Calculated properties

CrCd2LiF8 in Cmmm, #65 by r²SCAN+U → hole mass (along a) 5.9 m_e, hole mass (along b) 24 m_e, hole mass (along c) 25 m_e